O-decorated (11-21)[1-100] symmetric tilt grain boundary in hcp Ru, solute in interstitial positions, 4.77 per nm² of boundary area / LAK + Landauer transport (remark: the same calculation in r2SCAN missed its lab check on pure metals' clean boundaries; the solute changed the boundary's structure) / specific resistance added to the clean boundary's: 0.337 fΩ m² / specific resistance: 0.735 fΩ m² / mean electron reflection probability: 53.6 % / Landauer conductance per area: 0.7296 ×10¹⁵ S/m²
S_Sc substitution at the Σ5 (310)[001] STGB in Cu3Au-type Al3Sc, solute coverage of 1.89 nm⁻² / LAK + Landauer transport (remark: the same calculation in r2SCAN missed its lab check on pure metals' clean boundaries; may not be converged) / specific resistance added to the clean boundary's: 0.42 fΩ m² / specific resistance: 2.23 fΩ m² / mean electron reflection probability: 56.2 % / Landauer conductance per area: 0.2526 ×10¹⁵ S/m²
S at the asymmetric Σ75 52.2° GB with planes (3 -4 0)/(2 -11 10) in face-centred cubic Cu, most stable arrangement found, 4.17 solute atoms per nm² / r²SCAN + Landauer transport (remark: this method missed its lab check on pure metals' clean boundaries; the solute changed the boundary's structure; a lower structure may exist) / specific resistance added to the clean boundary's: 0.456 fΩ m² / specific resistance: 0.652 fΩ m² / mean electron reflection probability: 43.2 % / Landauer conductance per area: 0.6633 ×10¹⁵ S/m²
CsCl-type NiAl Σ3 (112)[1-10] symmetric tilt boundary with P replacing Ni, solute coverage of 2.49 nm⁻² / PBEsol + Landauer transport (remark: the same calculation in r2SCAN missed its lab check on pure metals' clean boundaries; may not be converged) / specific resistance added to the clean boundary's: 0.428 fΩ m² / specific resistance: 0.709 fΩ m² / mean electron reflection probability: 42.7 % / Landauer conductance per area: 0.6022 ×10¹⁵ S/m²
Σ5 (310)[001] symmetric tilt GB in CsCl-type RuAl with Sn on Al sites, solute coverage of 3.55 nm⁻² / LAK + Landauer transport (remark: the same calculation in r2SCAN missed its lab check on pure metals' clean boundaries; may not be converged) / specific resistance added to the clean boundary's: 0.020 fΩ m² / specific resistance: 2.58 fΩ m² / mean electron reflection probability: 77.1 % / Landauer conductance per area: 0.2982 ×10¹⁵ S/m²
MnP-type NiSi (2 -3 5)/(-1 0 -1) asymmetric 104° grain boundary doped with interstitial carbon, MLIP stability rank 47/147 (rank 1 most stable), solute coverage 0.79 atoms/nm² / LAK + Landauer transport (remark: the same calculation in r2SCAN missed its lab check on pure metals' clean boundaries; the solute changed the boundary's structure; may depend on the cell's size; may not be converged) / specific resistance added to the clean boundary's: 0.040 fΩ m² / specific resistance: 2.04 fΩ m² / mean electron reflection probability (incident from the (2 -3 5) grain): 53.3 % / mean electron reflection probability (incident from the (-1 0 -1) grain): 56.5 % / Landauer conductance per area: 0.2684 ×10¹⁵ S/m²
P substituting for Ti at the (131) twin boundary in C54 TiSi2, areal solute density 2.74 atoms/nm², lattice parameters ordered a < b < c / PBEsol + Landauer transport (remark: the same calculation in r2SCAN missed its lab check on pure metals' clean boundaries; may not be converged) / specific resistance added to the clean boundary's: -0.16 fΩ m² / specific resistance: 1.76 fΩ m² / mean electron reflection probability: 52.3 % / Landauer conductance per area: 0.2968 ×10¹⁵ S/m²
intergranular P in bcc Mo (Σ19 (116)[1-10] symmetric tilt boundary), replacing Mo, 3.27 solute atoms per nm² / LAK + Landauer transport (remark: the same calculation in r2SCAN missed its lab check on pure metals' clean boundaries; may not be converged) / specific resistance added to the clean boundary's: 0.187 fΩ m² / specific resistance: 1.08 fΩ m² / mean electron reflection probability: 56.5 % / Landauer conductance per area: 0.5209 ×10¹⁵ S/m²
interstitial C at the asymmetric 52.2° grain boundary (3 -4 0)/(2 -11 10) (Σ75) in fcc Rh, site ranked 128 of 141 from the most stable by a learned potential, 0.92 solute atoms per nm² / r²SCAN + Landauer transport (remark: this method missed its lab check on pure metals' clean boundaries) / specific resistance added to the clean boundary's: 0.053 fΩ m² / specific resistance: 0.467 fΩ m² / mean electron reflection probability (incident from the (3 -4 0) grain): 52.3 % / mean electron reflection probability (incident from the (2 -11 10) grain): 51.8 % / Landauer conductance per area: 1.115 ×10¹⁵ S/m²
F at the Σ11 (113)[1-10] STGB in fcc Ir, replacing Ir, 8.16 solute atoms per nm² / PBEsol + Landauer transport (remark: the same calculation in r2SCAN missed its lab check on pure metals' clean boundaries; the solute changed the boundary's structure) / specific resistance added to the clean boundary's: 0.521 fΩ m² / specific resistance: 0.802 fΩ m² / mean electron reflection probability: 62.2 % / Landauer conductance per area: 0.7756 ×10¹⁵ S/m²
W substituting for Cu at the (101)[010] symmetric tilt grain boundary in θ-CuAl2, solute coverage of 1.08 nm⁻² / PBEsol + Landauer transport (remark: the same calculation in r2SCAN missed its lab check on pure metals' clean boundaries; a lower structure of the clean boundary exists; may not be converged) / specific resistance added to the clean boundary's: 0.21 fΩ m² / specific resistance: 0.847 fΩ m² / mean electron reflection probability: 46.2 % / Landauer conductance per area: 0.5449 ×10¹⁵ S/m²